Computed values

formula; system; theory; remark; result
half-monolayer (2×1) phase of O in triply coordinated sites on Mo(110); "surface Mo atom (bonded to O and 10 Mo, and to I of the adsorbate; 1.1 Å below the adsorbate-free surface's top heavy atom) beside intact adsorbed SiH2I2, 0.89 nm⁻² coverage"; r2SCAN+rVV10; at best metastable, as a reacted form is lower; "Mo–O bond length 2.08 Å; d_min(Mo–Mo) 2.60 Å; upper end of the Mo–Mo bond-length range 3.23 Å; distance from surface Mo to the bonded I atom of the adsorbate 3.11 Å"
bare W(110) versus amorphous SiO2 with 4.1 OH per nm²; "initial uptake of (cyclopentadienyl)trimethoxohafnium after the inhibitor aniline (100 Pa; a layer with a one-molecule gap in each cell wherever it stays), precursor at 10 Pa"; transition-state theory on rev-vdW-DF2//r2SCAN+rVV10 (no better than guessing on published processes); "this method missed its lab check on sticking probabilities; first steps on ideal surfaces, not a film's selectivity; one patch of a glass that a learned potential made; the slab has a lower form; this approach missed its lab check on selectivity; uptake on W(110) may be too high"; "log10 of the ratio of the uptake rate on W(110) to that on SiO₂ at 150 °C 0.0; log10 of the ratio of the uptake rate on W(110) to that on SiO₂ at 250 °C 0.3; log10 of the ratio of the uptake rate on W(110) to that on SiO₂ at 350 °C 1.6"
amorphous InZnO_x (In/Zn = 1/1); "O atom (neighbours Zn at 1.95 Å (which has 4 O), Zn at 1.96 Å (5 O), In at 2.14 Å (4 O), In at 2.62 Å (6 O); 2.73 Å from the defect) at interstitial H (charge -1; as H on metal; nearest metals In at 1.8 Å, Zn at 2.3 Å, Zn at 2.6 Å, Zn at 2.7 Å and In at 3.2 Å)"; HSE06 on r2SCAN geometries; "such values missed their lab check; a learned potential made the glass; usually not the lowest form at this charge"; "¹⁷O quadrupole coupling C_Q (eQV_zz/h) -1.42 MHz; asymmetry parameter of the nuclear quadrupole interaction 0.57"
the gas-phase dissociative ionization e⁻ + B(CF3) → B + CF3⁺ + 2 e⁻; -; r2SCAN-D4//ωB97X-D3(BJ); not checked against measurements; reaction threshold energy from thermochemistry at 0 K 12.16 eV